DFT results

compound	symmetry	functional	remark	net magnetic moment μ [Bohr magnetons per atom]
MgRh2Be4	I4/mmm, No. 139	PBE	-	0.00
Ce3Sc4CuZn2	P4/mmm, No. 123	PBE	-	0.00
Li2RuH8	I-42m	r²SCAN+rVV10	-	0.00
Li8Sm3Hg5	C2, No. 5	r²SCAN	4f moments left out	0.00
KPt2Se3	R-3m, No. 166	PBE	-	0.00
CsYb2I5	I4/mcm, No. 140	r²SCAN+rVV10	-	0.00
CaSiF6 (calcium fluosilicate)	R-3, No. 148	r²SCAN0	-	0.00
LiAlSi2N4	Pc	PBE	-	0.00
FeNiSb2	Pnnm, No. 58	r²SCAN	-	0.00
TlBiSeI2	P21/m, No. 11	r²SCAN+rVV10	-	0.00
La2Ni6Be11	R-3m, No. 166	r²SCAN	-	0.00
Na2RuNbO6	R-3, No. 148	r²SCAN+rVV10	-	0.00
YBiAl3Se5	P-31m, No. 162	r²SCAN+rVV10	-	0.00
Rb2KCrO4	C2/m	r²SCAN+U	the magnetic order is undecided	0.12
TiVCl6	R-3	PBE	-	0.38
(AsCl3)(BrCl)(Cl2)	P-1, No. 2	r²SCAN+rVV10	-	0.00
anti-Th3P4-type La4Bi3	-	r²SCAN	-	0.38
Gd2Ru3Ge5	Ibam, No. 72	r²SCAN	-	0.00
Tl2SiSe3	P-1	r²SCAN+rVV10	-	0.00
Cs2BeSiS4	Imm2, No. 44	PBE	-	0.00
Tl2SnS3	Cmcm, No. 63	PBE	-	0.00
GeH3AsO6	P63, No. 173	r²SCAN	-	0.00
La2AlGe2	Immm	r²SCAN	-	0.12
ScNbCo2Sb2	P-4m2, No. 115	PBE	-	0.00
Si6I7Br7	P1, No. 1	r²SCAN+D4	-	0.00
CaY3H5	P4/nmm, No. 129	PBE	-	0.00
Cs2CuTaSe4	C2, No. 5	r²SCAN+rVV10	-	0.00
Os2MnGe	Fm-3m, No. 225	r²SCAN	-	0.00
TiMoBe4	F-43m, No. 216	r²SCAN	-	0.00
InSnS2	R-3m, No. 166	r²SCAN	-	0.00
Ba2MnNbO6	I4/mmm	r²SCAN+U	-	0.00
Sn3S2I2	C2/m	HSEsol	-	0.00